Compound; Symmetry; Case; Method; Remark; Result; experiment
Ac; Fm-3m; (110) surface, 7.8 Å film; DFT (PBEsol); -; work function 2.86 eV; -
Pb3SSe2; Immm; (001) surface, 13.0 Å film; DFT (PBE); -; EA 3.73 eV; -
B2AsSb; R3m; neutral Sb-site vacancy, vs. pure elements, 28 atoms/cell; revPBE; doubtful: it includes the strain energy of another functional's geometry; defect formation enthalpy ΔH_f 4.28 eV; -
aluminum tantalate; Pbcn; -; DFT (PBEsol); -; E_form -3.01 eV/atom; -
GeSiO4; P21/c; (001) slab, film 9.4 angstroms in thickness; HSEsol; -; E_vac − E_VBM 8.50 eV; -
Zn4SnGeSi2N8; P1; -; DFT (PBE); -; mixing energy relative to Zn2GeSiN4 and Zn2SnSiN4 in the Pc structure 9.091 meV/atom; -
TaWSi4; C2/m; -; DFT (PBEsol); -; density of states N(E) averaged over approximately E_F ± 0.4 eV 0.247 states/eV per atom; -
TiSiO4; Cmmm; neutral Si vacancy, under -2% of biaxial strain in the (001) plane (on the ordered crystal's own axes), 24-atom cell; DFT (PBE); -; "total spin magnetic moment of the cell 3.934 Bohr magnetons; largest atomic spin magnetic moment 0.805 Bohr magnetons"; -
Zr2SnPbH6; Amm2; -; TPSS; -; density of states N(E) averaged over approximately E_F ± 0.4 eV 0.204 states/eV per atom; -
MoTe4Br; P-1; sheet, 2 layers; LAK; -; EA 3.79 eV; -
PtPd; -; thin (101)-oriented layer, t_film ≈ 14 Å, surface ∥ parent {111}_cubic; DFT (PBE); -; density of states N(E) averaged over approximately E_F ± 0.2 eV 1.881 states/eV per atom; -
tetragonal WSi2; I4/mmm; (001) surface, 11.7 Å film; DFT (PBEsol); -; work function 4.50 eV; WSi2 (I4/mmm): work function = 4.7 eV (300 K)
SnSi5Ge5C; Pm; neutral Cu at an interstitial site, vs. pure elements, 24 atoms/cell; r2SCAN meta-GGA; doubtful: it includes the strain energy of another functional's geometry; defect formation enthalpy ΔH_f 0.48 eV; -
TiCu; P4/nmm; neutral Cu-site vacancy, Cu-rich chemical potentials, 32 atoms per supercell, biaxial ε_∥ = -1.5% in (001); PET-MAD-S 1.6 (machine-learned potential); -; defect formation enthalpy ΔH_f 1.08 eV; -
VMn3O8; R-3m; sheet, 2 layers; PBE+D3(BJ); -; "mean nearest-neighbour (NN) spacing 1.919 Å; thickness between the outermost atoms 6.525 Å; average interlayer distance d 4.598 Å"; -
CaNi2As2; I4/mmm; (100) surface, 8.2 Å film; MACE-MPA-0 (machine-learned potential); -; surface formation energy 0.90 J/m^2; -